Computed values

crystal & system & theory & remark & ⁶⁷Zn quadrupole coupling C_Q (eQV_zz/h) [MHz] & asymmetry parameter of the nuclear quadrupole interaction \\
\hline
a-InGaZnO$_{4}$ & Zn atom (bonded to 4 O; to 5 O without the defect; 3.88 Å from the defect) at an O vacancy (charge +2; the missing O was bonded to 1 In, 1 Ga and 1 Zn; nearest metals In at 2.2 Å, Ga at 2.4 Å, Zn at 2.7 Å, Zn at 2.8 Å and In at 3.2 Å) & r2SCAN & such values missed their lab check; a learned potential made the glass & 31.6 & 0.36 \\